Task: estimate the harmonic transition-state theory on RPBE//rev-vdW-DF2 result for SiH(CH3)2* dissociation into SiHCH3* and CH3* on Ru(0001).
Answer: log10 k_f(200 °C) in s⁻¹ 8.0, log10 k_f(300 °C) in s⁻¹ 8.8 and log10 k_f(400 °C) in s⁻¹ 9.4

Q: What does harmonic transition-state theory on r2SCAN+rVV10//rev-vdW-DF2 give for CH3CCH* → CH2CCH* + H* on Mo(111) (remark: the same calculation in rev-vdW-DF2 missed its lab check on barriers)?
A: The log10 k_f(200 °C) in s⁻¹ is 8.7, the log10 k_f(300 °C) in s⁻¹ is 9.4, the log10 k_f(400 °C) in s⁻¹ is 9.9, the base-10 logarithm of the per-site reverse rate constant in s⁻¹ at 300 °C and unit coverages is 4.6 and the log10 of the reaction probability per incident gas molecule at 300 °C is 0.0.